orthorhombic Sc2Rh5Sb (Pbam) / DFT-r2SCAN / plasma frequency: 2.95 eV / rms Fermi velocity: 3.13 ×10⁵ m/s / resistivity times mean free path: 19.2 ×10⁻¹⁶ Ω m² / lowest plasma frequency: 2.50 eV / highest plasma frequency: 3.38 eV / resistivity times mean free path along best axis: 15.5 ×10⁻¹⁶ Ω m²
rhombohedral Nb6Zn7 (R-3m) / DFT-r2SCAN / plasma frequency: 2.28 eV / rms Fermi velocity: 3.14 ×10⁵ m/s / resistivity times mean free path: 32.4 ×10⁻¹⁶ Ω m² / lowest plasma frequency: 2.02 eV / highest plasma frequency: 2.73 eV / resistivity times mean free path along best axis: 25.0 ×10⁻¹⁶ Ω m²
monoclinic Hf4NiCuSb2 (Pm) / DFT-r2SCAN / plasma frequency: 2.56 eV / rms Fermi velocity: 2.76 ×10⁵ m/s / resistivity times mean free path: 22.7 ×10⁻¹⁶ Ω m² / lowest plasma frequency: 1.35 eV / highest plasma frequency: 3.95 eV / resistivity times mean free path along best axis: 9.95 ×10⁻¹⁶ Ω m²
tetragonal Y2Cu4GaAl3 (P-4m2) / DFT-r2SCAN / plasma frequency: 5.66 eV / rms Fermi velocity: 6.93 ×10⁵ m/s / resistivity times mean free path: 11.1 ×10⁻¹⁶ Ω m² / lowest plasma frequency: 4.91 eV / highest plasma frequency: 6.00 eV / resistivity times mean free path along best axis: 9.71 ×10⁻¹⁶ Ω m²
orthorhombic NiPd (Pmma) / DFT-r2SCAN / plasma frequency: 5.39 eV / rms Fermi velocity: 4.12 ×10⁵ m/s / resistivity times mean free path: 9.43 ×10⁻¹⁶ Ω m² / lowest plasma frequency: 4.96 eV / highest plasma frequency: 6.05 eV / resistivity times mean free path along best axis: 7.45 ×10⁻¹⁶ Ω m²
ScMgPtZn (F-43m) / DFT-r2SCAN / plasma frequency: 5.96 eV / rms Fermi velocity: 6.97 ×10⁵ m/s / resistivity times mean free path: 9.87 ×10⁻¹⁶ Ω m²
tetragonal NiPdCu2 (P4/mmm) / DFT-r2SCAN / plasma frequency: 4.46 eV / rms Fermi velocity: 4.04 ×10⁵ m/s / resistivity times mean free path: 12.2 ×10⁻¹⁶ Ω m² / lowest plasma frequency: 4.44 eV / highest plasma frequency: 4.47 eV / resistivity times mean free path along best axis: 11.6 ×10⁻¹⁶ Ω m²
Sr2PdSn6 (Amm2) / DFT-r2SCAN / plasma frequency: 4.56 eV / rms Fermi velocity: 7.97 ×10⁵ m/s / resistivity times mean free path: 20.1 ×10⁻¹⁶ Ω m² / lowest plasma frequency: 1.79 eV / highest plasma frequency: 5.64 eV / resistivity times mean free path along best axis: 13.7 ×10⁻¹⁶ Ω m²